DFT results

According to r2SCAN meta-GGA, Ba on a-ZrO2 (remark: a learned potential made the glass) has a metal work function after separation from the dielectric of 2.36 eV.
According to r2SCAN meta-GGA, Pt3Cu on amorphous HfO2 (remark: a learned potential made the glass) has a metal work function after separation from the dielectric of 4.98 eV and a work of adhesion Wad for rigid separation of 1.70 J m-2.
At the r2SCAN meta-GGA level, AlBa on a-HfSiO4 (remark: a learned potential made the glass) shows a metal work function after separation from the dielectric of 2.26 eV and a work of adhesion Wad for rigid separation of 1.94 J m-2.
According to r2SCAN meta-GGA, Pd3Ti on a-ZrO2 (remark: a learned potential made the glass) has a metal work function after separation from the dielectric of 4.26 eV and a work of adhesion Wad for rigid separation of 1.87 J m-2.
At the r2SCAN meta-GGA level, V3Al on a-Al2O3 (remark: a learned potential made the glass) shows a metal work function after separation from the dielectric of 4.02 eV and a work of adhesion Wad for rigid separation of 1.79 J m-2.
According to r2SCAN meta-GGA, PtTl on a-HfO2 (remark: a learned potential made the glass) has a metal work function after separation from the dielectric of 3.83 eV and a work of adhesion Wad for rigid separation of 0.401 J m-2.
According to r2SCAN meta-GGA, Rh3Hf on a-HfO2 (remark: a learned potential made the glass) has a metal work function after separation from the dielectric of 4.19 eV and a work of adhesion Wad for rigid separation of 2.46 J m-2.
At the r2SCAN meta-GGA level, Pt3Hf on a-ZrO2 (remark: a learned potential made the glass) shows a metal work function after separation from the dielectric of 4.46 eV and a work of adhesion Wad for rigid separation of 2.14 J m-2.
At the r2SCAN meta-GGA level, LaPt on amorphous Al2O3 (remark: a learned potential made the glass) shows a metal work function after separation from the dielectric of 2.54 eV and a work of adhesion Wad for rigid separation of 2.27 J m-2.
According to r2SCAN meta-GGA, Ir3La on amorphous ZrO2 (remark: a learned potential made the glass) has a metal work function after separation from the dielectric of 2.68 eV and a work of adhesion Wad for rigid separation of 3.03 J m-2.
At the r2SCAN meta-GGA level, Ca3Pt on a-ZrO2 (remark: a learned potential made the glass) shows a metal work function after separation from the dielectric of 2.85 eV.
According to r2SCAN meta-GGA, Au3Ru on amorphous Al2O3 (remark: a learned potential made the glass) has a metal work function after separation from the dielectric of 5.06 eV and a work of adhesion Wad for rigid separation of 0.579 J m-2.
At the r2SCAN meta-GGA level, IrPt on a-Al2O3 (remark: a learned potential made the glass) shows a metal work function after separation from the dielectric of 5.32 eV and a work of adhesion Wad for rigid separation of 1.28 J m-2.
According to r2SCAN meta-GGA, BiTa on a-HfSiO4 (remark: a learned potential made the glass) has a metal work function after separation from the dielectric of 4.05 eV and a work of adhesion Wad for rigid separation of 0.158 J m-2.
At the r2SCAN meta-GGA level, Sr3Pt on a-HfSiO4 (remark: a learned potential made the glass) shows a metal work function after separation from the dielectric of 2.56 eV.
According to r2SCAN meta-GGA, Ir on amorphous HfO2 (remark: a learned potential made the glass) has a metal work function after separation from the dielectric of 5.25 eV and a work of adhesion Wad for rigid separation of 1.91 J m-2.
According to r2SCAN meta-GGA, Ca3Au on a-HfO2 (remark: a learned potential made the glass) has a metal work function after separation from the dielectric of 2.81 eV.
At the r2SCAN meta-GGA level, IrW on a-HfO2 (remark: a learned potential made the glass) shows a metal work function after separation from the dielectric of 4.55 eV and a work of adhesion Wad for rigid separation of 3.05 J m-2.